First-principles data

Formula; Symmetry; Method; DOS at the Fermi level [per eV per atom]
CsGa2Bi2; I4/mmm, No. 139; r2SCAN+rVV10; 0.13